| Formula | Space group | System | Functional | Remark | E_surf [J/m^2] |
|---|---|---|---|---|---|
| yttrium tantalate | Pmn21, orthorhombic | (110) facet, 9.7 Å thick film | r2SCAN meta-GGA | doubtful: the cells may differ in a second way, such as a distortion that only some of them made, so their differences needn't come from the stated change | 0.62 |